DFT results

We ran PBEsol ΔSCF on r2SCAN geometries on an O atom (bonded to 2 Si at 1.64 to 1.76 Å and 1 Ti at 2.17 Å; 3.0 Å from the defect's centre; 2.1 Å into the amorphous SiO2 from the electrode's outer plane) at H on O's site (2.0 Å into the amorphous SiO2 from the electrode's outer plane) in a stack of amorphous SiO2 between TiN(001) electrodes with 1.7 more O per nm² (remark: atoms' shifts narrowly missed their lab check; one small model of the interface; the shift's zero is unsure by a few tenths of an eV) and found that its core-level O 1s binding-energy shift (relative to the mean line 3 to 5.5 Å from the metal in the amorphous SiO2 without the defect) is 0.02 eV, its initial-state part of the O 1s shift (relative to the mean line 3 to 5.5 Å from the metal in the amorphous SiO2 without the defect) is 0.85 eV and its final-state (screening) part of the O 1s shift (relative to the mean line 3 to 5.5 Å from the metal in the amorphous SiO2 without the defect) is -0.83 eV. We ran r2SCAN ΔSCF on an O atom (neighbours Ga at 1.89 Å (which has 4 O), Ga at 1.93 Å (5 O), In at 2.25 Å (6 O), Ga at 2.26 Å (5 O)) in amorphous In-Ga-O with In:Ga = 1:5 (quenched structure 6, no defects) (remark: not checked against measurements; a learned potential made the glass) and found that its core-level O 1s binding-energy shift (relative to its element's mean in the defect-free film) is 0.40 eV. We ran PBEsol ΔSCF on r2SCAN+rVV10 geometries on an O atom (bonded to C and Si; accepting an H bond from N, accepting an H bond from O) of intact adsorbed (3-aminopropyl)triethoxysilane on amorphous Al2O3 with 7.2 OH groups/nm² (coverage = 0.45/nm2) (remark: not checked against measurements; one small patch, and a learned potential made the glass; the surface is metastable, as it has a lower form) and found that its core-level O 1s binding-energy shift (relative to O bonded to C and Si in gaseous APTES) is 0.33 eV. We ran LAK ΔSCF on r2SCAN geometries on an O atom (neighbours In at 2.11 Å (which has 5 O), In at 2.14 Å (6 O), In at 2.18 Å (5 O); 3.76 Å from the defect) at an O vacancy with one H 2.5 Å away (charge -1; as H on metal; the missing O was bonded to 3 In; the metals nearest to the vacant site are In at 1.7 Å, In at 2.0 Å, In at 2.5 Å, In at 3.3 Å and In at 4.0 Å) in glassy In2O3 (remark: not checked against measurements; a learned potential made the glass; it may ionize in a larger cell; metals trap two of the electrons, and in HSE06 such forms are almost never as stable as charge +1; without the cell's charged background, about 0.2 eV higher per unit of positive charge) and found that its core-level O 1s binding-energy shift (relative to its element's mean in the defect-free film) is -0.50 eV. When an O atom (bonded to 2 Si at 1.59 to 1.70 Å with an angle of 134°; 1.8 Å from the defect's centre; 2.1 Å into the amorphous SiO2 from the interface at the C face (000-1) of 4H-SiC) at an O vacancy (charge +2; 1.5 Å into the amorphous SiO2 from the interface at the C face (000-1) of 4H-SiC) in a stack of nitrided SiO2 layer on the basal faces of 4H-SiC is calculated with HSE06 ΔSCF (remark: atoms' shifts narrowly missed their lab check; one small model of the interface), the core-level O 1s binding-energy shift (relative to the same atom without the defect) is 2.18 eV. When an O atom (neighbours In at 2.06 Å (which has 5 O), In at 2.09 Å (5 O), In at 2.13 Å (5 O)) in amorphous In-Zn oxide (In:Zn = 2:1) (defect-free, quenched sample 8) is calculated with LAK ΔSCF on r2SCAN geometries (remark: not checked against measurements; a learned potential made the glass), the core-level O 1s binding-energy shift (relative to its element's mean in the defect-free film) is -0.15 eV. When an O atom (of a hydroxyl; neighbours Zn at 1.92 Å (which has 4 O), In at 2.14 Å (4 O); H at 0.984 Å; 0.98 Å from the defect) at interstitial H (charge -1; as a hydroxyl; nearest metals Zn at 2.4 Å, Zn at 2.4 Å, In at 2.6 Å, In at 2.7 Å and Zn at 2.7 Å) in amorphous In-Zn oxide (In:Zn = 1:2) is calculated with HSE06 ΔSCF on r2SCAN geometries (remark: a learned potential made the glass; it may ionize in a larger cell; metals trap two of the electrons, and in HSE06 such forms are almost never as stable as charge +1; includes a lasting rearrangement of the glass; without the cell's charged background, about 0.2 eV higher per unit of positive charge), the core-level O 1s binding-energy shift (relative to its element's mean in the defect-free film) is 1.37 eV. When a Sc_Si-O_i pair in 4H-SiC in P63mc (4H polytype, charge -3, on the Si site with 4 C at 1.88 to 1.89 Å, atom: O with 3 Si at 1.76 to 1.78 Å, 1 Sc at 1.98 Å and 2 C at 2.29 Å, part of the defect) is calculated with HSE06 ΔSCF on r2SCAN geometries (remark: such values missed their lab check), the core-level O 1s binding-energy shift (relative to O on C's site at charge +2) is -5.28 eV. We ran PBEsol ΔSCF on r2SCAN+rVV10 geometries on an O atom (bonded to C and Si, and to Hf of the surface) of intact adsorbed SiMe3(OMe) on clean monoclinic HfO2(-111) surface (coverage = 0.76/nm2) (remark: not checked against measurements) and found that its core-level O 1s binding-energy shift (relative to O bonded to C and Si in gaseous SiMe3(OMe)) is 0.64 eV. We ran HSE06 ΔSCF on an O atom (bonded to 2 Si at 1.62 to 1.68 Å with an angle of 116°; 3.0 Å from the defect's centre; 0.4 Å into the amorphous SiO2 from the interface) at a Ge dangling bond (backed by two Si and one Ge) (charge 0; spin moment 1 μB; 1.4 Å into the Si0.75Ge0.25 from the interface) in a stack of SiO2 on unstrained Si0.75Ge0.25(001) (remark: atoms' shifts narrowly missed their lab check; one small model of the interface; the alloy is an ordered stand-in; the mean of any spin-split line) and found that its core-level O 1s binding-energy shift (relative to the same atom without the defect) is -0.03 eV. We ran r2SCAN ΔSCF on HSE06 geometries on an O atom (bonded to 1 H at 0.96 Å, 2 Zn at 1.96 to 2.07 Å and 1 In at 2.21 Å; bonded to the added H; 2.9 Å into the amorphous InGaZn4O7 from the interface) at Mg on Zn's site with added H (charge +1; 2.2 Å into the amorphous InGaZn4O7 from the interface) in a stack of amorphous Al2O3/amorphous InGaZn4O7 heterostructure (remark: atoms' shifts narrowly missed their lab check; one small model of the interface) and found that its core-level O 1s binding-energy shift (relative to the mean line inside the amorphous InGaZn4O7 without the defect) is 1.84 eV. We ran PBEsol ΔSCF on r2SCAN geometries on an O atom (bonded to 1 Al at 1.71 Å and 2 Zr at 1.99 to 2.74 Å; bonded to the added Al; 2.1 Å into the monoclinic ZrO2(010) from the electrode's outer plane) at Al on Ti's site (1.0 Å outside the electrode's outer plane) in a stack of TiN(001)/m-ZrO2(010)/TiN(001) stack with 5.5 extra O atoms per nm² (remark: atoms' shifts narrowly missed their lab check; one small model of the interface; atoms move off their sites; the shift's zero is unsure by a few tenths of an eV) and found that its core-level O 1s binding-energy shift (relative to the mean line 3 to 5.5 Å from the metal in the monoclinic ZrO2(010) without the defect) is -0.26 eV, its initial-state part of the O 1s shift (relative to the mean line 3 to 5.5 Å from the metal in the monoclinic ZrO2(010) without the defect) is -0.44 eV and its final-state (screening) part of the O 1s shift (relative to the mean line 3 to 5.5 Å from the metal in the monoclinic ZrO2(010) without the defect) is 0.18 eV.